Simulation summary

With HISS, we obtain for H at an interstitial site in amorphous In-Al-Zn oxide (In:Al:Zn = 3:1:2 at. ratio) (154-atom sample no. 4, Fermi level at the conduction band minimum, against ½H2) (remark: a learned potential made the glass; the activation energy is too high, to judge by measurements on In-Ga-Zn oxides) an E_form,min + E_mig (long-range), charge +1 of 0.53 eV.